{"compound": "VMo2", "system": "(010) film, about 11 Å thick ({110} on the underlying cubic axes)", "method": "hybrid DFT (HSE06)", "calculated bandgap energy [eV]": 0.00}
{"compound": "titanium diselenide", "space_group": "Fd-3m", "method": "PBEsol+DMFT", "largest persistent d-electron local moment in the paramagnet [μ_B]": 0.000, "largest instantaneous d-shell magnetic moment [μ_B]": 1.456}
{"compound": "ordered GaAs0.5Sb0.5", "space_group": "Pmn2_1", "system": "(100)-oriented surface, d_slab = 6.2 Å", "method": "hybrid DFT (HSE06)", "IP [eV]": 5.18}
{"compound": "ordered In2SSe1.5Te0.5", "system": "ultrathin sheet", "method": "HISS+SOC", "remark": "doubtful", "IP [eV]": 6.49}